DFT results

Calculations on the H–H complex (H_i–H_i) in monoclinic HfO2 (P21/c) (total spin moment of 0 μB in the 0 charge state and 1 μB in the -1 charge state) with r2SCAN (remark: one charge is never the lowest (negative U); one charge would lose its carrier to a band; from an extrapolated curve; such values missed their lab check) yield an E_rel (q = -1, from the q = 0 geometry) of 1.20 eV.